Calculated properties

PBEsol on HSE06 geometries gives a C dangling bond (backed by three C, a C on a Si site of the top layer) with P in place of the C (charge +1; spin moment 1 μB; 0.8 Å into the 4H-SiC from the interface at the Si face (0001) of 4H-SiC; nearest its centre are P at 0.0 Å, C at 1.8 Å and C at 1.8 Å) in a stack of SiO₂ on 4H-SiC(0001) and (000-1) (model 4) (remark: atoms' shifts narrowly missed their lab check; one small model of the interface) a change in C 1s binding energy on introducing the defect (initial-state model, 3-atom average at 1.8 Å from the defect centre) of 0.75 eV, a change in Si 2p binding energy on introducing the defect (initial-state model, 3-atom average at 3.0 Å from the defect centre) of 0.70 eV, a defect-induced initial-state C 1s core-level shift for one atom 3.1 Å from the defect center of 0.67 eV, a change in Si 2p binding energy on introducing the defect (initial-state model, 6-atom average at 3.1 Å from the defect centre) of 0.54 eV, a change in O 1s binding energy on introducing the defect (initial-state model, 2-atom average at 3.4 Å from the defect centre) of 0.47 eV and a defect-induced initial-state O 1s core-level shift for one atom 3.5 Å from the defect center of 0.44 eV.